First-principles data

[r²SCAN] Pd3TeSe3 (space group Cm): E_f = -0.32 eV atom⁻¹
[GGA-PBEsol] trigonal Al6As5N (space group #157): E_f = -0.52 eV atom⁻¹
[HSE06+D3(BJ)] monoclinic TaHf2S3Te3 (space group #8), 2D sheet, 1 layer thick (remark: doubtful: it includes the strain energy of another functional's geometry): E_f = -1.02 eV atom⁻¹
[GGA-PBEsol] monoclinic Ga3CuTi3 (space group #12): E_f = -0.40 eV atom⁻¹
[GGA-PBEsol] wolframite-type scandium tantalate (space group #13): E_f = -3.29 eV atom⁻¹
[SCAN+rVV10] trigonal InAl2Si3C3N3 (space group #157): E_f = -0.75 eV atom⁻¹
[r2SCAN+rVV10] orthorhombic ordered GeSe0.5Te0.5 (space group #26), 2D sheet, 1 layer thick: E_f = 0.03 eV atom⁻¹
[HSE06] monoclinic potassium nitrite (space group #14): E_f = -0.91 eV atom⁻¹; vs measured: KNO2 (phase not stated): formation enthalpy = -0.959 eV/atom (298 K)